Calculated properties

DFT (r2SCAN) gives orthorhombic intermetallic TiNb11 (Cmmm) a maximum ρλ over the transport axes of 7.55 ×10⁻¹⁶ Ω m². DFT (r2SCAN) predicts that Y4RuPd2 (R-3m) has a formation energy per atom of -0.61 eV atom⁻¹. DFT (r2SCAN) gives orthorhombic intermetallic RuCuZnGa (Pmmm) an elastic constant C44 of 29.3 GPa, an elastic constant C55 of 110 GPa and an elastic constant C66 of 124 GPa. r²SCAN+rVV10 gives monoclinic Rb3Y2NpSe6 (rubidium yttrium neptunium selenide) (C2/m) an electron density-of-states effective mass of 1.4 m0, an effective density of states at the conduction band edge at room temperature of 4.3e+19 per cm³, a gap to the next-higher conduction band in the same spin channel of 0.19 eV, an effective mass (holes) of 7.3 m0, a mh* (DOS) of 5.8 m0 and a NV (300 K) of 3.5e+20 per cm³. DFT (r2SCAN) gives orthorhombic intermetallic FeNi4 (Immm) a log-log slope of magnetic moment versus volume of 0.58 and a bulk modulus B of 211 GPa. r²SCAN+rVV10 gives monoclinic AuRb3HCl (P2_1/m) a formation energy per atom of -0.88 eV atom⁻¹. r²SCAN+rVV10 gives SrInSe2 (P1) an effective mass of holes at an angle of 18° to [011] of 0.37 m0, a hole effective mass at 10 degrees from the direction perpendicular to the bc plane of 1.6 m0 and an effective hole mass along a direction 12 degrees from the crystallographic b axis of 3.0 m0. DFT (r2SCAN) gives monoclinic Ca4GeN4 (P2_1/c) a mh* along b of 3.4 m0, a valence-band hole effective mass at an angle of 8° to c of 3.6 m0 and a hole effective mass at 8 degrees from the direction perpendicular to the bc plane of 8.0 m0. hybrid DFT (HSE06) gives KNaPdF6 (P312) a calculated band-gap energy of 4.67 eV. DFT (r2SCAN) gives tetragonal ScNi5As (scandium nickel arsenide) (P4/mmm) a spectral width of the indefinite-permittivity range of 0.00 eV and a mean ε2 over 800–2500 nm (interband only, no Drude term) of 38. DFT (r2SCAN) gives monoclinic BiLi5Si2O8 (C2) an electron m* (∥ b) of 0.68 m0 and an electron effective mass along the a axis of 0.76 m0. r²SCAN+rVV10 shifted to the HSE06 gap predicts that triclinic C14H9Cl2N3O3S (P-1) has a principal refractive index at 589 nm (32° from a) of 1.70, a refractive index at 589 nm at 18° to the c axis of 2.12 and a refractive index at 589 nm in a direction 40° from the b axis of 2.22.